crystal & case & theory & remark & segregation energy from a substitutional site in bulk WSi2 (negative if bound) (most stable site) [eV] \\
\hline
Co on the W site at the coincidence interface between tetragonal WSi2(110) and Ti-terminated TiN(111) & one solute per 0.71 nm² of interface, lattice-matched at 4:9 surface cells with a 0.2° twist, mismatch strain of 1.2% and 0.4% taken up by TiN & r²SCAN & not checked against measurements; an idealized interface, with no sites tried inside the TiN & -2.04 \\